First-principles data

| crystal | theory | remark | adsorption energy from the free atom (negative if bound) [eV] |
|---|---|---|---|
| a single Co adatom on Cu(111) with Si in a quarter of its top layer | r²SCAN+rVV10 | this method missed its lab check on metal adatoms; the added element's arrangement is assumed | -3.148 |